Calculated properties

formula & space group & theory & result \\
\hline
La1 Pd2 Ti4 & Pmmn, #59 & r²SCAN & formation energy per atom -0.39 eV/atom \\
Mn1 Ru3 Si4 & R3, #146 & GGA-PBEsol & density 7.83 g/cm3; energy above the lowest-energy combination of other phases 29 meV per atom; density of states at the Fermi energy 0.60 per eV per atom \\
Cu1 Ru1 Zn2 (210) surface & Fm$\bar{3}$m, #225 & r²SCAN & γ$_{surf}$ 1.92 J m⁻² \\
VSnAs2 & P21/m & r2SCAN+rVV10 & average volume per atom 20.2 Å³ per atom \\
Be2 F1 O3 Sb1 & R3, #146 & r2SCAN+rVV10 & bulk modulus B 94 GPa \\
chloryl fluoride & P2$_{1}$2$_{1}$2$_{1}$, #19 & r²SCAN & formation energy per atom -0.26 eV/atom \\
Se7 W1 Zr2 & P$\bar{3}$m1, #164 & r2SCAN+rVV10 & formation energy per atom -0.81 eV/atom \\
Fe1 Pd6 Pt1 (100) surface & Fm$\bar{3}$m, #225 & r²SCAN & γ$_{surf}$ 1.84 J m⁻² \\